low-density a-InGaZnO4 (ρ = 5.53 g/cm³), Zn atom (bonded to 4 O at 1.92 to 2.03 Å) (the lower in coupling of 2 such), pristine structure from quench run 2 by HSE06 on r2SCAN geometries (remark: such values missed their lab check; a learned potential made the glass) => zinc-67 quadrupolar coupling C_Q -16.8 MHz